Computed values

| compound | space group | method | result | observed |
|---|---|---|---|---|
| SiSe2 | Ibam | HSE06+D3 | bulk elastic modulus 11 GPa | - |
| post-perovskite MgGeO3 | Cmcm, #63 | PBEsol | ΔEf -2.15 eV atom⁻¹ | MgGeO3 (phase not stated): formation enthalpy -1208.3 kJ/mol, or -2.5046 eV/atom (298 K) |
| Ni2AlB2 | Cmmm, #65 | PET-OMat-S (machine-learned potential) | volume 9.2 Å³ per atom | - |
| B2AsP | Pmc21, #26 | MGGAC | hole effective mass (harmonic mean over directions) 0.325 m0 | - |